First-principles data

1. Ge<sub>2</sub>SO<sub>3</sub> [No. 8]: BEEF-vdW (remark: doubtful) hole mass (harmonic mean over directions) 0.540 m_e
2. LiLu<sub>2</sub>NbO<sub>6</sub> [No. 146]: DFT-r2SCAN (remark: doubtful) hole mass (harmonic mean over directions) 2.222 m_e
3. AgCdPO4 [I-4]: DFT-r2SCAN hole mass (harmonic mean over directions) 3.457 m_e
4. Al<sub>2</sub>AsSb [No. 156]: DFT-r2SCAN hole mass (harmonic mean over directions) 0.262 m_e
5. Ga5NAs4 [I-4]: DFT-PBEsol hole mass (harmonic mean over directions) 0.074 m_e, shear modulus (Hill average) 49.09 GPa, Young's modulus (Hill average) 123.0 GPa, elastic constant C11 138.6 GPa, elastic constant C12 49.09 GPa
6. NaLiTiF<sub>6</sub> [No. 149]: WC (remark: doubtful) hole mass (harmonic mean over directions) 3.181 m_e
7. BaLuF<sub>5</sub> [No. 123]: DFT-PBEsol hole mass (harmonic mean over directions) 2.543 m_e, shear modulus (Hill average) 50.65 GPa, Young's modulus (Hill average) 129.5 GPa, elastic constant C11 191.4 GPa, elastic constant C12 74.44 GPa
8. At2 H4 Li5 Rb1 [C222, No. 21]: DFT-r2SCAN hole mass (harmonic mean over directions) 1.236 m_e